formula & system & functional & remark & result \\
\hline
unsupported (011) nanosheet comprising 8 cationic layers of orthorhombic Pca21-Hf0.5Zr0.5O2 & polar axis c, Hf and Zr in alternate planes, with 1 × (OH⁻ added on the positive face and H⁺ added on the negative face) per 37 Å² cell & r2SCAN on r2SCAN+rVV10 geometries & not checked against measurements & specific surface energy (mean of both faces, relative to the crystal and free H2O at 0 K) 1.2 J m⁻²; E − E_ref (ref.: bulk monoclinic P21/c with isolated H2O at 0 K) 397.9 meV per cation; bulk energy of the parent phase with respect to monoclinic P21/c bulk 54.6 meV per cation \\
unsupported (001) nanosheet comprising 6 cationic layers of orthorhombic Pca21-ZrO2 & polar axis c, with 1 × (OH⁻ added on the positive face and H⁺ added on the negative face) per 27 Å² cell & LDA on r2SCAN+rVV10 geometries & not checked against measurements & specific surface energy (mean of both faces, relative to the crystal and free H2O at 0 K) 1.3 J m⁻²; E − E_ref (ref.: bulk monoclinic P21/c with isolated H2O at 0 K) 388.1 meV per cation; bulk energy of the parent phase with respect to monoclinic P21/c bulk 40.1 meV per cation \\
freestanding (010)-oriented antipolar Pbca HfO2 thin film with a thickness of 6 cation layers & indexed on a 10.0 × 5.2 × 5.0 Å cell, in-plane lattice relaxed, with areas as cut, bare & r2SCAN on r2SCAN+rVV10 geometries & not checked against measurements & specific surface energy (mean of both faces) 1.9 J m⁻²; ΔE vs. bulk monoclinic (P21/c) 540.0 meV per cation; bulk energy of the parent phase with respect to monoclinic P21/c bulk 44.1 meV per cation; absolute vacuum-level difference between the two surfaces 0.00 eV \\